When a Zr atom (in C8H26N4Zr; bonded to 4 N, and to O of the surface) of reacted Zr(NMe2)4 (turned into C8H26N4Zr (with H2 from the slab, on O)) on hydroxylated monoclinic HfO₂(-111) slab carrying 2.3 terminal OH groups, 2.3 bridging OH groups and 2.3 H₂O molecules per square nanometer of surface (coverage 0.76 per nm²) is calculated with r²SCAN ΔSCF on r²SCAN+rVV10 geometries (remark: its lab check passed, but had no case like this; its calibration, in a metal, may not carry over; other products may be lower; less sure for a transition metal in a compound), the core-level Zr 3d5/2 binding energy (from the vacuum level of the adsorbate-free surface, calibrated to one measured line) is 186.41 eV.
We ran HSE on the Zr_Si–Ga_Si center in alpha-quartz SiO₂ (charge 0, spin 1/2, about C1 symmetry, nucleus: Zr with 4 O at 1.90 to 2.05 Å, part of the defect, 2.05 Å from the atom with the most spin) (remark: HSE06, which gave the structure, may spread the hole too far; the isotropic part lacks core polarization) and found that its axial ⁹¹Zr hyperfine coupling b (A∥ = a + 2b) is -5.77 MHz.